Calculated properties

compound, space group, system, functional, result
calcite-type SrCO3, -, -, r2SCAN+U, net spin moment 0.0 μ_B/atom
Mn2Ti3N5, I4/mmm, -, DFT (r2SCAN), formation energy per atom -1.4 eV per atom
Ni2Bi2S5, #36, -, r2SCAN+rVV10, formation energy per atom -0.4 eV per atom
Co2VSi, P63/mmc, -, DFT (r2SCAN), mean atomic volume 12 Å^3/atom
Zn2Lu2O5, #15, -, DFT (r2SCAN), theoretical E_gap 2.9 eV
Ag2Ir2O5, Cmcm, -, DFT (r2SCAN), largest atomic magnetic moment 0.40 μB; magnetization 0.00 T; energetic preference for ferromagnetism over the lowest-lying alternative ordering -1 meV per magnetic atom
Sc6Si, R-3, -, DFT (r2SCAN), net spin moment 0.0 μ_B/atom
PrTb2ScFe8Si4C4, C2/c, -, DFT (r2SCAN), mean atomic volume 14 Å^3/atom
InPd2Sb, #31, -, DFT (r2SCAN), G-modulus 35 GPa; elastic modulus (E) 96 GPa
CsBH4, #216, (210) slab, DFT (r2SCAN), specific surface energy 0.1 J/m²
CuTi2MoO6, P-1, -, r2SCAN+U, largest atomic magnetic moment 1.67 μB; magnetization 0.00 T
Nd2AlMoO6, P21/c, (010) surface, DFT (r2SCAN), specific surface energy 1.6 J/m²
LiAl2H7, C2/c, -, DFT (r2SCAN), net spin moment 0.0 μ_B/atom
SnTc3, #59, -, DFT (r2SCAN), formation energy per atom 0.1 eV per atom
GeW2O7, #4, -, r2SCAN+U+rVV10, formation energy per atom -2.0 eV per atom
Sn2Ti, #70, -, DFT (r2SCAN), mass density 7.05 g/cm^3; cohesive energy 3.95 eV per atom; density of states at the Fermi energy 0.677 per eV per atom